First-principles data

AuPd2InSn2 [P-3m1], (10-10) surface, 15.9 Å film
functional: PBEsol
remark: doubtful: the cells may differ in a second way, such as a distortion that only some of them made, so their differences needn't come from the stated change
surface energy: 0.49 J m⁻²

ordered Mg0.2Cd0.8O [I4/m], (001) slab, 6.9 Å film
functional: r2SCAN
surface energy: 0.78 J m⁻²

Mn1 Nb2 Ta2 [I4/mmm], (101) slab, 12.4 Å film
functional: PBEsol
surface energy: 2.93 J m⁻²

La3Cu2Sn2 [Immm], (100) surface, 10.9 Å film
functional: BEEF-vdW
remark: doubtful: it includes the strain energy of another functional's geometry
surface energy: 1.05 J m⁻²

Pt1 Y3 [Pnma], (001) slab, 12.9 Å film
functional: r2SCAN+rVV10
surface energy: 1.38 J m⁻²

Sb1 Sr1 Y1 [I4/mmm], (100) slab, 9.5 Å film
functional: LDA
remark: doubtful: it includes the strain energy of another functional's geometry
surface energy: 0.98 J m⁻²

Au1 Br6 Cs2 Cu1 [I4/mmm], (100) slab, 3.8 Å film
functional: PET-OMAD-S+D3(BJ) (machine-learned potential)
surface energy: 0.31 J m⁻²

Ba1 Ca6 [R-3], (10-10) slab, 4.7 Å film
functional: PBEsol
surface energy: 0.52 J m⁻²